Q: What does HSE06 ΔSCF on r2SCAN+rVV10 geometries give for a C atom (in a molecule with no bond to the surface; bonded to 3 H and Si; one of 6 alike) of intact adsorbed SiMe3(NHSiMe3) on silanol-terminated SiO2 (α-cristobalite, (101) face) with 4.9 single ≡Si–OH sites per nm² (θ = 0.61 nm⁻²) (remark: not checked against measurements)?
A: The core-level C 1s binding-energy shift (relative to C bonded to 3 H and Si in gaseous SiMe3(NHSiMe3)) is -0.16 eV.